## indium zinc oxide (amorphous, 1 In per 3 Zn), O atom (bonded to 2 In and 2 Zn; 3.21 Å from the defect) at an O vacancy holding one H (charge +1; as H on metal; the missing O was bonded to 4 Zn; nearest metals Zn at 1.7 Å, Zn at 2.0 Å, Zn at 2.4 Å, Zn at 2.6 Å and Zn at 3.4 Å)
HSE06 on r²SCAN geometries results
remark: such values missed their lab check; a learned potential made the glass; includes a lasting rearrangement of the glass
C_Q(¹⁷O): 2.12 MHz